Calculated properties

GaZnAu6 [P-1, No. 2]
functional: r²SCAN
number of electrons in occupied 4p states per Ga atom: 2.4
DOS-weighted average of E − EF over occupied Ga 4p states: -4.34 eV

Ni7Ge4 [Imm2, No. 44]
functional: r²SCAN
lightness in the CIE L*a*b* color space: 75
CIELAB a*: 1
yellowness (b*): 10
CIELAB chroma: 10

FeCePb2O6 [R3, No. 146]
functional: r²SCAN+U
volume per atom: 14.3 Å3/atom

Rb3LiMn2Br9 [P-3m1]
functional: r²SCAN+U+rVV10
minimum manganese–bromine bond distance d_min: 2.55 Å
minimum lithium–bromine bond distance d_min: 2.67 Å
minimum rubidium–bromine bond distance d_min: 3.69 Å

Cr2CaBa2F14 [P2/c, No. 13]
functional: r²SCAN+U shifted to the HSE06 gap
n(589 nm) at 29° from the a axis: 1.56
refractive index at 589 nm at 45° to the c axis: 1.61
RI at 589 nm (along b): 1.62

BaHI3O9 [P21/c]
functional: r²SCAN shifted to the HSE06 gap
static refractive index n(0): 1.96
ε∞: 3.86
index of refraction at 589 nm: 2.02
zero-frequency electronic birefringence Δn(0): 0.052
optical birefringence at 589 nm: 0.061
Abbe number Vd: 26

ScSi3 [Cmcm]
functional: r²SCAN
real part ε1 of the complex permittivity for 633 nm light: -0.75
imaginary permittivity ε″ at 633 nm: 26

C16H20O3 [P-1, No. 2]
functional: r²SCAN with spin–orbit coupling
valence-band spin splitting Δv: 0.00 meV
valence-band spin-splitting coefficient α: 0.00 eV Å
conduction-band spin splitting: 0.00 meV
SOC-induced spin-splitting parameter α (conduction band): 0.00 eV Å

Al2Cu2Pt2TiSc [P-4m2, No. 115]
functional: r²SCAN
minimum platinum–aluminum bond distance d_min: 2.62 Å
minimum titanium–platinum bond distance d_min: 2.62 Å
minimum copper–aluminum bond distance d_min: 2.63 Å
minimum titanium–copper bond distance d_min: 2.63 Å
minimum scandium–copper bond distance d_min: 2.74 Å

CuMn2V3P6O24 [P1, No. 1]
functional: r²SCAN+U
average atomic basin volume of copper from Bader analysis: 8.6 Å³
average atomic basin volume of manganese from Bader analysis: 11.4 Å³
average atomic basin volume of vanadium from Bader analysis: 6.8 Å³
average atomic basin volume of phosphorus from Bader analysis: 2.8 Å³
average atomic basin volume of oxygen from Bader analysis: 15.1 Å³

Cu3SnO4 [I-42m]
functional: r²SCAN+U
ρλ product along the least favorable axis: 216 ×10⁻¹⁶ Ω m²
transport spin polarisation: -15 %

Ga2Y [I41/amd, No. 141]
functional: r²SCAN
ε″ (interband, 3 eV): 14
ε″ (interband, 5 eV): 12